Simulation summary

BaHgAs (P63/mmc, No. 194) by SCAN (remark: doubtful: it includes the strain energy of another functional's geometry) => formation energy -0.8 eV/atom